First-principles data

formula  space group  theory  result
Sc2VRu5B2  P4/mbm, tetragonal  r²SCAN  per-atom electron population of the occupied B(2p) states 2.4; EF-referenced center of mass of the occupied B 2p partial DOS -3.95 eV
LiBaLaS3  Pnma, orthorhombic  r²SCAN  per-atom electron population of the occupied Ba(5p) states 6.0; DOS-weighted average of E − E_VBM over occupied Ba 5p states -11.95 eV; per-atom electron population of the occupied La(5d) states 1.7; per-atom electron population of the occupied La(4f) states 0.2; DOS-weighted average of E − E_VBM over occupied La 4f states -1.03 eV; per-atom electron population of the occupied S(3p) states 5.1
LaCuAu4Al2  R-3m, rhombohedral  r²SCAN  per-atom electron population of the occupied La(5d) states 2.1; EF-referenced center of mass of the occupied La 5d partial DOS -2.47 eV; per-atom electron population of the occupied La(4f) states 0.2; EF-referenced center of mass of the occupied La 4f partial DOS -2.21 eV; per-atom electron population of the occupied Cu(3d) states 9.8; EF-referenced center of mass of the occupied Cu 3d partial DOS -2.78 eV
Hg2O(NO3)  P21/c  r2SCAN+rVV10  per-atom electron population of the occupied Hg(5d) states 9.8; DOS-weighted average of E − E_VBM over occupied Hg 5d states -5.41 eV; per-atom electron population of the occupied N(2p) states 1.8; DOS-weighted average of E − E_VBM over occupied N 2p states -8.32 eV; per-atom electron population of the occupied O(2p) states 4.7; DOS-weighted average of E − E_VBM over occupied O 2p states -3.61 eV
Y3NiRh2  P4/mmm  r²SCAN  per-atom electron population of the occupied Y(4d) states 2.1; EF-referenced center of mass of the occupied Y 4d partial DOS -2.45 eV; per-atom electron population of the occupied Ni(3d) states 8.9; EF-referenced center of mass of the occupied Ni 3d partial DOS -1.79 eV; per-atom electron population of the occupied Rh(4d) states 8.4; EF-referenced center of mass of the occupied Rh 4d partial DOS -2.52 eV
Y2NiZnSi2  Pmm2, orthorhombic  r²SCAN  per-atom electron population of the occupied Si(3p) states 3.4; EF-referenced center of mass of the occupied Si 3p partial DOS -2.59 eV
Pt4GaGe  P4/mmm, tetragonal  r²SCAN  per-atom electron population of the occupied Pt(5d) states 9.0; EF-referenced center of mass of the occupied Pt 5d partial DOS -3.77 eV; per-atom electron population of the occupied Ga(4s) states 1.2; EF-referenced center of mass of the occupied Ga 4s partial DOS -8.04 eV; per-atom electron population of the occupied Ga(4p) states 2.3; EF-referenced center of mass of the occupied Ga 4p partial DOS -4.71 eV
ScNb2  I4/mmm  r²SCAN  per-atom electron population of the occupied Sc(3d) states 1.7; EF-referenced center of mass of the occupied Sc 3d partial DOS -1.37 eV; per-atom electron population of the occupied Nb(4d) states 4.4; EF-referenced center of mass of the occupied Nb 4d partial DOS -1.59 eV
Pd5Pt4Ge4  I4/m, tetragonal  r²SCAN  per-atom electron population of the occupied Pd(4d) states 9.3; EF-referenced center of mass of the occupied Pd 4d partial DOS -3.18 eV; per-atom electron population of the occupied Pt(5d) states 9.0; EF-referenced center of mass of the occupied Pt 5d partial DOS -3.67 eV; per-atom electron population of the occupied Ge(4s) states 1.4; EF-referenced center of mass of the occupied Ge 4s partial DOS -9.76 eV
PdPtSn  P63/mmc  r²SCAN  per-atom electron population of the occupied Sn(5p) states 2.6; EF-referenced center of mass of the occupied Sn 5p partial DOS -4.40 eV
Cs8Au3Cl4F  R-3m, rhombohedral  r2SCAN+rVV10  per-atom electron population of the occupied F(2p) states 5.8; DOS-weighted average of E − E_VBM over occupied F 2p states -1.70 eV
ordered La3Mg0.5Zn0.5  I4/mmm, tetragonal  r²SCAN  per-atom electron population of the occupied La(5d) states 2.4; EF-referenced center of mass of the occupied La 5d partial DOS -0.98 eV; per-atom electron population of the occupied La(4f) states 0.1; EF-referenced center of mass of the occupied La 4f partial DOS -0.65 eV; per-atom electron population of the occupied Zn(3d) states 10; EF-referenced center of mass of the occupied Zn 3d partial DOS -6.99 eV